BaPd3Te2 in C2/m by r2SCAN => plasma frequency 2.80 eV, root-mean-square Fermi velocity 3.91 ×10⁵ m/s, ρλ 26.6 ×10⁻¹⁶ Ω m², lowest plasma frequency ω<sub>p</sub> 1.91 eV, largest principal value of ω<sub>p</sub> 3.77 eV, electrical resistivity times electron mean free path (ρ·λ) for transport along the best axis 15.8 ×10⁻¹⁶ Ω m²
FeIr2Cu in C2/m by r2SCAN => plasma frequency 4.87 eV, root-mean-square Fermi velocity 4.25 ×10⁵ m/s, ρλ 9.93 ×10⁻¹⁶ Ω m², lowest plasma frequency ω<sub>p</sub> 4.17 eV, largest principal value of ω<sub>p</sub> 5.99 eV, electrical resistivity times electron mean free path (ρ·λ) for transport along the best axis 7.11 ×10⁻¹⁶ Ω m²
YPd<sub>4</sub>Si<sub>2</sub> in P4<sub>2</sub>/mnm by r2SCAN => plasma frequency 4.07 eV, root-mean-square Fermi velocity 4.94 ×10⁵ m/s, ρλ 15.9 ×10⁻¹⁶ Ω m², lowest plasma frequency ω<sub>p</sub> 3.73 eV, largest principal value of ω<sub>p</sub> 4.68 eV, electrical resistivity times electron mean free path (ρ·λ) for transport along the best axis 13.3 ×10⁻¹⁶ Ω m²
Sr<sub>2</sub>RhIrSi<sub>2</sub> in P-4m2 by r2SCAN+rVV10 => plasma frequency 3.50 eV, root-mean-square Fermi velocity 5.17 ×10⁵ m/s, ρλ 21.0 ×10⁻¹⁶ Ω m², lowest plasma frequency ω<sub>p</sub> 3.19 eV, largest principal value of ω<sub>p</sub> 4.05 eV, electrical resistivity times electron mean free path (ρ·λ) for transport along the best axis 16.4 ×10⁻¹⁶ Ω m²
Mg<sub>2</sub>ScTi<sub>3</sub>S<sub>8</sub> in R-3m by r2SCAN => plasma frequency 0.30 eV, root-mean-square Fermi velocity 0.80 ×10⁵ m/s, ρλ 490 ×10⁻¹⁶ Ω m², lowest plasma frequency ω<sub>p</sub> 0.24 eV, largest principal value of ω<sub>p</sub> 0.32 eV, electrical resistivity times electron mean free path (ρ·λ) for transport along the best axis 412 ×10⁻¹⁶ Ω m²
CeRhSb in Pnma by r2SCAN => plasma frequency 1.87 eV, root-mean-square Fermi velocity 1.80 ×10⁵ m/s, ρλ 29.2 ×10⁻¹⁶ Ω m², lowest plasma frequency ω<sub>p</sub> 1.77 eV, largest principal value of ω<sub>p</sub> 1.96 eV, electrical resistivity times electron mean free path (ρ·λ) for transport along the best axis 28.4 ×10⁻¹⁶ Ω m²
AgMnCrS<sub>4</sub> in Imma by r2SCAN => plasma frequency 0.92 eV, root-mean-square Fermi velocity 2.11 ×10⁵ m/s, ρλ 139 ×10⁻¹⁶ Ω m², lowest plasma frequency ω<sub>p</sub> 0.84 eV, largest principal value of ω<sub>p</sub> 1.02 eV, electrical resistivity times electron mean free path (ρ·λ) for transport along the best axis 128 ×10⁻¹⁶ Ω m²
SmNi2Sb2 in P4/nmm by r2SCAN => plasma frequency 3.82 eV, root-mean-square Fermi velocity 5.36 ×10⁵ m/s, ρλ 19.3 ×10⁻¹⁶ Ω m², lowest plasma frequency ω<sub>p</sub> 3.29 eV, largest principal value of ω<sub>p</sub> 4.05 eV, electrical resistivity times electron mean free path (ρ·λ) for transport along the best axis 16.7 ×10⁻¹⁶ Ω m²